Computed values

| formula | space group | system | method | volume [Å³ per atom] |
|---|---|---|---|---|
| intermetallic Ta<sub>2</sub>WCo<sub>9</sub> | R3m | (10-10) plane strained biaxially by +0.5% | r2SCAN meta-GGA | 11.6 |